Simulation summary

HISS run on m-HfO₂, F-Ti pair (F_O–Ti_Hf), at the O site with 3 Hf neighbors (average distance 2.08 Å), spin moment 0 μB in the +1 charge state and 1 μB in the 0 charge state, with the 0 charge state in a metastable structure (remark: such values missed their lab check) finished: vertical emission energy for radiative electron capture at charge state +1 = 1.85 eV, Franck-Condon photoionization energy for electron release from charge 0 = 4.25 eV